First-principles data

With B2GP-PLYP-D3(BJ)//ωB97X-D3(BJ), we obtain for the gas-phase dissociative ionization e⁻ + AsMe3 → AsMe2 + CH3⁺ + 2 e⁻ (remark: not checked against measurements) a thermochemical threshold Eth(0 K) of 12.45 eV.
With r2SCAN-D4//ωB97X-D3(BJ), we obtain for the gas-phase dissociative electron attachment e⁻ + CF3NO → CF2NO⁻ + F (parent molecule: trifluoronitrosomethane) (remark: not checked against measurements) a thermochemical threshold Eth(0 K) of 2.14 eV.
With PBE0-D3(BJ)//ωB97X-D3(BJ), we obtain for the gas-phase electron-impact dissociative ionization CrO₂(OH)₂ + e⁻ → OH⁺ + CrO₂(OH) + 2e⁻ (remark: not checked against measurements; the double hybrid and the other functionals disagree) a thermochemical threshold Eth(0 K) of 16.24 eV.
Calculations on the gas-phase dissociative ionization e⁻ + SiF3(OiPr) → SiF3 + OiPr⁺ (rearranged) + 2 e⁻ with B2GP-PLYP-D3(BJ)//ωB97X-D3(BJ) (remark: not checked against measurements) yield a thermochemical threshold Eth(0 K) of 11.07 eV.
With ωB97M-V//ωB97X-D3(BJ), we obtain for the gas-phase dissociative electron attachment e⁻ + GaMe(NMe2)2 → Ga(NMe2)2 + CH3⁻ (remark: not checked against measurements) a thermochemical threshold Eth(0 K) of 3.26 eV.
With CCSD(T)//ωB97X-D3(BJ), we obtain for the electron-attachment-induced fragmentation of vapor-phase MoHF into MoH⁻ and neutral F (remark: not checked against measurements; a ground state's spin is unsure; spin-contaminated) a thermochemical threshold Eth(0 K) of 4.44 eV.
With PBE0-D3(BJ)//ωB97X-D3(BJ), we obtain for the gas-phase electron–FeI₂(CO)₄ collision process yielding the FeI(CO)₄⁺ fragment ion, a neutral I atom and 2 free electrons (remark: not checked against measurements; includes a large, rough spin-orbit shift) a thermochemical threshold Eth(0 K) of 9.69 eV.
Calculations on the gas-phase dissociative electron attachment e⁻ + Hf(EtCp)(NMe2) → Hf(EtCp)⁻ + NMe2 with B2GP-PLYP-D3(BJ)//ωB97X-D3(BJ) (remark: not checked against measurements; a ground state's spin is unsure; spin-contaminated) yield a thermochemical threshold Eth(0 K) of 3.69 eV.
Calculations on electron-induced heterolytic cleavage of gas-phase ScF into the Sc cation and the F anion with r2SCAN-D4//ωB97X-D3(BJ) (remark: not checked against measurements; an electronic state is unsure) yield a thermochemical threshold Eth(0 K) of 9.37 eV.
Calculations on the gas-phase dissociative ionization e⁻ + RhCp(CNMe) → RhCp + CNMe⁺ + 2 e⁻ (CNMe: methyl isocyanide) with B2GP-PLYP-D3(BJ)//ωB97X-D3(BJ) (remark: not checked against measurements; a ground state's spin is unsure) yield a thermochemical threshold Eth(0 K) of 13.29 eV.
Calculations on the gas-phase dissociative electron attachment e⁻ + TiCl3(NH3) → TiCl2(NH3)⁻ + Cl with B2GP-PLYP-D3(BJ)//ωB97X-D3(BJ) (remark: not checked against measurements; a ground state's spin is unsure) yield a thermochemical threshold Eth(0 K) of 4.07 eV.
Calculations on the gas-phase reaction e + Zn(OAc) → Zn⁺ + OAc + 2e with PBE0-D3(BJ)//ωB97X-D3(BJ) (remark: not checked against measurements) yield a thermochemical threshold Eth(0 K) of 11.27 eV.
With ωB97M-V//ωB97X-D3(BJ), we obtain for the gas-phase dissociative ionization e⁻ + MnI(CO)2 → MnI(CO)⁺ + CO + 2 e⁻ (remark: not checked against measurements) a thermochemical threshold Eth(0 K) of 7.70 eV.
With B2GP-PLYP-D3(BJ)//ωB97X-D3(BJ), we obtain for the gas-phase dissociative ionization e⁻ + B(CH2tBu)Cl2 → BCl2 + CH2tBu⁺ (rearranged) + 2 e⁻ (remark: not checked against measurements) a thermochemical threshold Eth(0 K) of 10.79 eV.
Calculations on the gas-phase dissociative electron attachment e⁻ + In(C5Me5) → In + C5Me5⁻ with PBE0-D3(BJ)//ωB97X-D3(BJ) (remark: not checked against measurements) yield a thermochemical threshold Eth(0 K) of 1.56 eV.
Calculations on ion-pair dissociation of gaseous B(CF₃) into B⁺ and CF₃⁻ by electron impact with ωB97M-V//ωB97X-D3(BJ) (remark: not checked against measurements) yield a thermochemical threshold Eth(0 K) of 9.87 eV.